[GW (G₀W₀@PBE)] ScTaO4 (Cmmm), (100) in-plane biaxial strain of -1%: calculated minimum direct energy gap = 4.122 eV